Ir3SeSTe4 in Cm, #8 by r2SCAN → mean Se–neighbor distance (3 nearest neighbors) 2.546 Å, mean S–neighbor distance (3 nearest neighbors) 2.451 Å
Hf2TaS3Te3, substitutional P impurity at the Te site (PTe) (site 2 of 3) in a sheet, 1-in-9 replacement by HSE12s → density of electronic states g(E) within roughly 0.4 eV on either side of the Fermi level 0.260 states/eV per atom
Ta-Zn-Al compound TaZnAl2 in P4/mmm, #123, neutral Ta vacancy (VTa), cell size N_atoms = 32 by r²SCAN+SOC → density of electronic states g(E) within roughly 0.4 eV on either side of the Fermi level 0.286 states/eV per atom
K2Al2O3F2 in C2/m, #12, substitutional Ga impurity at the Al site (GaAl), with 12.5% gallium by HSE06 → a-axis length 11.32 Å, length of lattice vector b 8.219 Å, unit cell dimension c 6.173 Å, average distance from the dopant site to its 4 nearest neighbors 1.817 Å, relative change in volume per atom 0.848 %
magnesium zinc telluride (MgZnTe2) in Pna21, #33, (010) facet, 17.7 Å thick layer by OFR2 → calculated smallest direct gap 2.310 eV
La2CN3Cl in Cmmm, #65, neutral Cl vacancy (VCl), cell size N_atoms = 28 by HSE06 → calculated largest gap near EF 1.622 eV, calculated energy of the lowest unoccupied state relative to the highest occupied state 0.461 eV, total magnetic moment per cell 1 μB, maximum spin magnetic moment on a single atom 0.026 μB
CoPt3 in P4/mmm, (110) surface, 7.7 Å film by PBEsol → WF 5.46 eV
niobium tungsten molybdenum carbide (Nb2W3MoC6) in Pmm2, #25, neutral W vacancy (VW) (site 3 of 3), cell size N_atoms = 48 by N12 → density of electronic states g(E) within roughly 0.4 eV on either side of the Fermi level 0.451 states/eV per atom
rubidium calcium bromide (Rb2CaBr4) in C2/m, #12, (001) facet, 8.1 Å thick layer by r2SCAN → VBM depth below vacuum 5.75 eV
rhombohedral strontium uranate, (11-20) facet, 7.8 Å thick layer by PET-OMat-S (machine-learned potential) → E_surf 0.67 J/m²
magnesium mercury zinc selenide (MgHgZn2Se4) in Cm, #8 by OFR2 → atomic volume 24.7 A^3/atom
hexagonal Ir3Ca5O12 in P-62m, Bi atom occupying an Ir lattice site, 1-in-6 replacement by r²SCAN+SOC (remark: doubtful: it includes the strain energy of another functional's geometry) → substitutional energy 0.17 eV
LuAlH5F in I4mm by HSE06 (remark: doubtful: the cell and its end members may not have kept one structure) → enthalpy of mixing ΔH_mix from the Fm-3m end members LuAlF6 and LuAlH6 4.771 meV/atom
Ti-Ru-Ni-Al compound Ti4Ru2NiAl9 in P4mm, #99 by PBEsol → density of electronic states g(E) within roughly 0.4 eV on either side of the Fermi level 0.686 states/eV per atom
indium gallium aluminum oxide (InGa2AlO6) in C2/c, #15, (110) facet, 13.0 Å thick layer by vdW-DF2 (remark: doubtful: it includes the strain energy of another functional's geometry) → E_surf 0.89 J/m²
Pd-Au-Al compound Pd4Au3Al in I4/mmm, #139 by r²SCAN+D3(BJ) (remark: doubtful: it includes the strain energy of another functional's geometry) → E_form -0.38 eV/atom
Ga4Al2AsSb5 in C2, #5, (100) facet, 6.4 Å thick layer by HSE06 → calculated band gap 0.62 eV
strontium platinum gold arsenide (Sr2Pt3AuAs4) in P-4m2, #115 by r²SCAN+SOC → density of electronic states g(E) within roughly 0.4 eV on either side of the Fermi level 0.373 states/eV per atom
magnesium cadmium selenide (MgCd3Se4) in P3m1, #156, neutral Mg vacancy (VMg), cell size N_atoms = 32 by DD-RSH-CAM (remark: doubtful) → calculated largest gap near EF 1.065 eV
Rb2GeClI2Br in Immm, #71 by r2SCAN (remark: doubtful: the cell and its end members may not have kept one structure) → enthalpy of mixing ΔH_mix from the Immm end members Rb2GeClBr3 and Rb2GeClI3 -19.63 meV/atom
RuTlF6 in R-3m, (11-20) surface, 11.6 Å film by HSE06 → magnetic moment 0.38 μB/atom
TiW3N4 in Imm2, neutral N interstitial, 32-atom cell by r2SCAN → largest displacement of a host atom 0.189 Å
Ti2HfCN2 in P-3m1, #164, substitutional Zr impurity at the Hf site (ZrHf), with 12.5% zirconium by HSE06 → density of electronic states g(E) within roughly 0.4 eV on either side of the Fermi level 0.266 states/eV per atom
hafnium titanium nitride (HfTiN2) in P63/mmc, #194, neutral Hf vacancy (VHf), 32-site supercell, all Δμ = 0 relative to the elemental phases by r2SCAN (remark: doubtful) → energy of formation 3.88 eV